First-principles data

gas-phase reaction BCl2(SMe) → BCl2 + SMe; PBE0-D3(BJ); B-S bond length to the leaving ligand in the reactant: 1.776 angstrom; summed Wiberg-Mayer bond order to the departing ligand: 1.34; reciprocal of the compliance constant of the bond that breaks: 355 N/m; Bader charge of the leaving ligand in the reactant: -0.53 e; electronic dissociation energy to unrelaxed fragments: 442 kJ mol⁻¹
originally adsorbate-free (111) facet of bixbyite Y2O3 after an uptake of 6.2 HCl per nm², removal of one surface atom as YCl3(g), 1.94 nm² cell; RPBE//r2SCAN+rVV10 (remark: not checked against measurements; a rebuilt layer, which a real surface needn't reach; an upper bound); lowest removal energy found among the sites, with any ligands supplied by the surface: 3.92 eV